First-principles data

Crystal & Space group & System & Method & Remark & Energy of formation [eV/atom] \\
\hline
orthorhombic Mg$_3$HgSe$_2$Te$_2$ & Amm2 & - & hybrid DFT (HSE06) & - & -1.0 \\
tetragonal CsKMnCl$_4$Br$_2$ & I-4m2 & - & WC & doubtful: it includes the strain energy of another functional's geometry & -1.6 \\
monoclinic RbAgHgSe$_2$ & C2/m & - & SevenNet-0 (machine-learned potential) & doubtful: it relaxed to a cell whose proportions differ from the given one's by over 8% & -0.5 \\
monoclinic ordered WSe$_{0.5}$Te$_{1.5}$ & Pm & atomically thin sheet, 1 monolayer & rVV10 & - & 0.0 \\
monoclinic IrRhP$_4$ & Pc & - & SevenNet-l3i5 (machine-learned potential) & - & -0.7 \\
tetragonal MnPd$_4$Cu$_4$ & I4/mmm & - & OFR2 & doubtful: it includes the strain energy of another functional's geometry & -0.1 \\
tetragonal YOs$_2$Si$_2$ & I4/mmm & - & DFT (r2SCAN) & - & -0.8 \\
HfSSe & Cm & sheet, 1 layer & PET-OMat-S+D3(BJ) (machine-learned potential) & - & -1.4 \\